We ran r2SCAN on HSE06 geometries on a rhenium-on-silicon substitution in beta-Si₃N₄ (charge +1, spin 1, about Cs symmetry, nucleus: Si with 4 N at 1.71 to 1.74 Å, 3.01 Å from the atom with the most spin, mean of 2 alike) (remark: the isotropic part lacks core polarization) and found that its isotropic hyperfine constant a(²⁹Si) is -11.5 MHz and its anisotropic HF interaction constant b for ²⁹Si (defined by A∥ = a + 2b) is -1.23 MHz.
We ran LC-ωPBE-D3(BJ)/SMD//B3LYP-D4 on Si–H oxidation in SiH₂(SiH₃)–H (Si cluster model) by CH3CO3H(aq) (concerted oxidation with 3 additional explicit waters, etchant concentration 1 mol L⁻¹) (remark: this method missed its lab check) and found that its reactant-complex free energy at 25 °C, referenced to the free reactants is 23.4 kJ mol⁻¹, its ΔG‡ (separated-reactant reference), Si-O and H-O formation with Si-H and O-O rupture and H transfer, 25 °C is 159.8 kJ mol⁻¹ and its Gibbs free energy of the product complex relative to the separated reactants at 25 °C is -393.6 kJ mol⁻¹.
When the (110) surface of Pbcn Hf₀.₅Zr₀.₅O₂ (Δμ_H2O = -1.0 eV relative to a free H2O molecule at 0 K, lowest-energy termination found) is calculated with r2SCAN+rVV10 (remark: this method missed its lab check), the surface formation energy is 0.90 J/m2.
When defect complex of an oxygen vacancy and an added sulfur atom near the a-SiO₂/a-InGaZnO₄ heterointerface (at a depth of 3.3 Å in amorphous InGaZnO₄ from interface 1) is calculated with r2SCAN meta-GGA (remark: one site in one model; one charge is only metastable; the passivant doesn't stay bonded at the defect; includes a wider rearrangement of the stack; an unsure charge correction; its depth differs with its charge; the same calculation in HSE06 missed its lab check), the E(+4/+3) − E_V, with E_V of amorphous InGaZnO₄ is 2.84 eV.
When C on O's site next to Ga on Zr's site in monoclinic ZrO2 (P21/c) (charge +3, on the O site with 3 Zr at 2.05 to 2.16 Å, atom: C with 2 O at 1.28 Å and 1 Ga at 1.92 Å, part of the defect) is calculated with r2SCAN ΔSCF (remark: such values missed their lab check; less sure, as charge may have moved towards the hole), the C 1s core-level binding energy shift relative to interstitial C in charge state +4 is -3.13 eV and the C 1s XPS shift due to final-state effects (referenced to interstitial carbon in the +4 charge state) is -0.34 eV.
When Al(C₂H₅)₂I adsorbed on Al/Cu-terminated η2-CuAl (001) (b < c < a axis convention) is calculated with r2SCAN+rVV10//rev-vdW-DF2 (remark: the same calculation in rev-vdW-DF2 missed its lab check on binding energies), the Gibbs adsorption energy within the harmonic approximation at 200 °C and 10 Pa is -0.66 eV, the Gibbs adsorption energy within the harmonic approximation at 300 °C and 10 Pa is -0.38 eV and the Gibbs adsorption energy within the harmonic approximation at 400 °C and 10 Pa is -0.10 eV.
We ran r2SCAN+rVV10 on the band of the antisymmetric Hf-N stretch of N bonded to two C and Hf (mixed with the rock of CH3 bonded to C; skeletal bend at N bonded to two C and Hf; one mode per cell) at the reacting site after the step Si-H* + Hf(NEt2)4 → Si-Hf(NEt2)3* + HNEt2 on Si(100)-(2×1), with one H on each dimer atom (1.2 nm² cell) (remark: not checked against measurements; the product may have lower forms) and found that its out-of-plane IR intensity per cell is 1.0 km/mol.
When Fd-3m diamond doped to a level of 1.4×10²¹/cm³ by replacing 0.781% of its C with Sb (neutral dopants on a regular lattice, r2SCAN cell of the dopant-free crystal, SOC off) is calculated with LAK on r2SCAN geometries (remark: not checked against measurements), the doping-induced shift of the lowest level of the split conduction band edge is -0.186 eV, the Bloch spectral weight of the lowest-lying level of the split CB edge is 52 %, the ΔE_C on doping, 2nd-lowest sublevel of the split edge is -0.039 eV and the spectral weight of the second-lowest level of the split conduction band edge is 44 %.
When the Si–C bond-breaking reaction in NH₃-assisted aqueous hydrolysis of a low-k organosilicate, modeled by the Si(OH)₂F-CH₃ cluster (with 3 extra explicit water molecules and 1 M etchant, via an associative route) is calculated with PBE0-D3(BJ)/SMD//B3LYP-D4 (remark: this method missed its lab check), the reactant-complex free energy at 25 °C, referenced to the free reactants is 7.9 kJ mol⁻¹, the G(TS1) − G(separated reactants) for Si–O bond formation with H transfer at 25 °C is 50.6 kJ mol⁻¹, the Gibbs free energy of the intermediate (adduct) relative to the separated reactants at 25 °C is 34.2 kJ mol⁻¹, the Gibbs free energy of TS2 (Si–C bond cleavage with H transfer) relative to the separated reactants at 25 °C is 146.6 kJ mol⁻¹ and the Gibbs free energy of the product complex relative to the separated reactants at 25 °C is -76.4 kJ mol⁻¹.
We ran rev-vdW-DF2 on SiH₂Cl₂ adsorbed on the Br-precovered (6.4 nm⁻²), Si-terminated (112) surface of tetragonal WSi₂ (simulation cell of 1.24 nm² in the surface plane) (remark: this method missed its lab check on clean surfaces; the surface itself rearranges; an adsorbed state may be short-lived; the layer has a lower arrangement that the search missed) and found that its adsorption energy (negative values indicate binding) is -0.36 eV and its adsorption energy difference from the bare surface (positive if weaker) is 0.02 eV.
We ran r2SCAN meta-GGA on near-interface N_O in the SiO₂/Si₃N₄ system (5.2 Å into the amorphous SiO2 from interface 2, at a site bonded to 2 Si, Fermi level at the VBM of amorphous Si3N4, against N2 molecules and O2 molecules) (remark: one site in one model; not converged with the cell's size; not checked against measurements) and found that its ΔE_f, charge state -1 is 5.41 eV.
We ran HSE06 ΔSCF on r2SCAN geometries on a carbon–gallium defect pair (Cᵢ–Ga_Si) in 4H-SiC (P6₃mc) (4H polytype, charge -1, on the Si site with 4 C at 1.88 to 1.89 Å and the C site with 4 Si at 1.88 to 1.90 Å, atom: Si with 5 C at 1.86 to 1.94 Å, 1.9 Å from the defect) (remark: such values missed their lab check; the frozen core may make Si's shifts 10 to 20% too large) and found that its silicon 2p core-electron binding energy minus its value at the same site in the defect-free lattice is -0.64 eV and its Si 2p core-level binding energy shift relative to the average over Si sites in the perfect crystal is -0.62 eV.
We ran DD-PBE0 on HSE06 geometries on Ga on Mg's site next to N on O's site in MgO (Fm-3m) (charge -1, spin 1/2, about C4v symmetry) (remark: this charge is never the stable one) and found that its total spin population on the Ga atoms is 0.42 electrons, its total spin population on the Mg atoms is 0.09 electrons, its total spin population on the N atoms is 0.07 electrons and its total spin population on the O atoms is 0.43 electrons.
When a Si dangling bond (backed by three Si, a centre of the Pb family) with added NH2 near the interface of Si₄O₅N₂/Si(001) interface (0.9 angstroms inside the silicon from interface 1) is calculated with r2SCAN meta-GGA (remark: one site in one model; the site was built around H, so may be tight; a lower structure may be missing; not checked against measurements), the passivation reaction energy (negative if exothermic) exchanging atoms with N₂ molecules and H₂ molecules at a Fermi level at mid-gap of Si is -0.96 eV and the passivation energy with NH₃, releasing 1/2 H₂ (negative if exothermic, Fermi level at Si midgap) is 0.03 eV.
We ran r2SCAN+rVV10 on a 5-atom Co cluster on bare RuO2(110) (lowest form found, unreacted with the surface) (remark: this method missed its lab check; the slab's magnetism may be an artefact) and found that its energy gain per atom on clustering of isolated adatoms (positive if clustering is favorable) is 0.44 eV.
We ran r2SCAN+rVV10 on the reaction GaCl3(g) + H* → GaCl2* + HCl(g) (exchange with a surface group; the molecule's Cl atom bonds to the surface group's H atom, and the rest of the molecule stays on the surface) at a surface N adatom on H-covered InN(0001)-(2×2) surface with N adatoms (1.30 nm² slab cell) (remark: not checked against measurements) and found that its reactant adsorption energy (negative if bound) is -3.14 eV and its reaction energy from separated reactants to separated products is 0.13 eV.